At the r2SCAN+rVV10 level, the reaction P-O + CH3OH → P-OCH3 + H-O of one molecule with one P-O bond in Si28B6P4O75 model of BPSG with three B and two P for every 14 Si (single site chosen for a low-energy product: bond length 1.57 Å, P under attack bound to 4 O, departing O bound to 1 P and 1 Si with a bond angle of 151°) (remark: the glass is a bond-switching model) shows a ZPE correction to the energy of the unreacted molecule next to the bond (relative to the free gas and bare glass) of 0.08 eV and a ΔZPE of reaction (vs. free molecule + bare glass) of 0.08 eV.
At the r2SCAN+rVV10 level, the reaction Si-Si + HCl → Si-Cl + H-Si of one molecule with one Si-Si bond in a-Si:H with C_H = 10 at.% (simulation cell: H12Si108) (at one typical 2.29 Å bond, attacked Si bonded to 1 H and 3 Si, leaving Si bonded to 4 Si at 103°, 113° and 123° to the bond) (remark: a learned potential made the glass; some cells of the glass have a lower form) shows a ZPE correction to the energy of the unreacted molecule next to the bond (relative to the free gas and bare glass) of 0.05 eV.